Crystal & Symmetry & Case & Functional & Remark & V/N [A^3/atom] \\
\hline
CoCu2Sn & #225 & under 2 GPa pressure & r²SCAN & doubtful: the run may have ended in a false, metastable or unconverged electronic or spin state & 13.5 \\
C6Si5Ti & #156 & uniaxial strain ∥ [11-20]: +1% & GGA-PBEsol & - & 10.9 \\